{"formula": "Ta₃NbC₃Si", "sg": "#71", "xc": "PW91", "average DOS within approximately ±0.2 eV of the Fermi level [states/eV per atom]": 0.444}
{"formula": "rock-salt YP", "sg": "Fm-3m", "xc": "PBE", "average DOS within approximately ±0.2 eV of the Fermi level [states/eV per atom]": 0.105, "Voigt–Reuss–Hill shear modulus [GPa]": 59.60, "Hill-averaged Young's modulus [GPa]": 145.3, "elastic stiffness coefficient c11 [GPa]": 201.6, "elastic stiffness coefficient c12 [GPa]": 28.63, "elastic stiffness coefficient c44 [GPa]": 46.27}
{"formula": "MoZrTaS₆", "case": "two-dimensional crystal", "xc": "PBEsol", "average DOS within approximately ±0.2 eV of the Fermi level [states/eV per atom]": 0.572, "largest single-site spin moment (m_max) [μ_B]": 0.001}
{"formula": "PdPt₃Te₄", "sg": "#8", "case": "+1% equibiaxial strain in (010)", "xc": "LDA", "average DOS within approximately ±0.2 eV of the Fermi level [states/eV per atom]": 0.518, "ΔE vs. the undeformed cell [meV per atom]": 1.326, "mean in-plane normal stress in the tension-positive convention [GPa]": 0.919}
{"formula": "CoAg₂Al₅", "sg": "#164", "case": "+1.6% [0001] uniaxial strain", "xc": "PBE", "average DOS within approximately ±0.2 eV of the Fermi level [states/eV per atom]": 0.433, "spin polarization P close to the Fermi level [%]": -3.55, "largest single-site spin moment (m_max) [μ_B]": 0.674, "ΔE vs. the undeformed cell [meV per atom]": 1.645, "stress along the uniaxial loading direction (positive for tension) [GPa]": 2.065}
{"formula": "In₂CoNiBi₂", "sg": "#160", "case": "+0.75% [0001] uniaxial strain", "xc": "PBEsol", "average DOS within approximately ±0.2 eV of the Fermi level [states/eV per atom]": 0.705, "ΔE vs. the undeformed cell [meV per atom]": 0.151, "stress along the uniaxial loading direction (positive for tension) [GPa]": 0.312}
{"formula": "Pd₂CoNi", "sg": "#156", "case": "keeping the Fe₂CoNi lattice", "xc": "AM05", "average DOS within approximately ±0.2 eV of the Fermi level [states/eV per atom]": 1.036, "mean carrier speed at the Fermi energy [10⁵ m/s]": 3.414, "spin polarization P close to the Fermi level [%]": -59.53, "largest single-site spin moment (m_max) [μ_B]": 1.680}
{"formula": "ordered LaScSn₀.₅Si₀.₅", "sg": "#107", "xc": "PBEsol", "average DOS within approximately ±0.2 eV of the Fermi level [states/eV per atom]": 1.364}
{"formula": "VMoN₂", "sg": "#187", "xc": "PBEsol", "average DOS within approximately ±0.2 eV of the Fermi level [states/eV per atom]": 0.518}
{"formula": "BeGeCTe", "sg": "I212121", "case": "-1.5% biaxial strain in the (010) plane", "xc": "PBEsol", "average DOS within approximately ±0.2 eV of the Fermi level [states/eV per atom]": 0.131, "ΔE vs. the undeformed cell [meV per atom]": 3.096, "mean in-plane normal stress in the tension-positive convention [GPa]": -1.933}
{"formula": "body-centered cubic molybdenum", "case": "+0.8% equibiaxial strain in (001)", "xc": "PBE", "average DOS within approximately ±0.2 eV of the Fermi level [states/eV per atom]": 0.629, "mean carrier speed at the Fermi energy [10⁵ m/s]": 7.758, "ΔE vs. the undeformed cell [meV per atom]": 3.250, "mean in-plane normal stress in the tension-positive convention [GPa]": 4.140}
{"formula": "Ni₃Pd", "sg": "#225", "case": "pressure: 5 GPa", "xc": "LDA", "average DOS within approximately ±0.2 eV of the Fermi level [states/eV per atom]": 1.831, "mean carrier speed at the Fermi energy [10⁵ m/s]": 2.185, "spin polarization P close to the Fermi level [%]": -45.03, "largest single-site spin moment (m_max) [μ_B]": 0.533}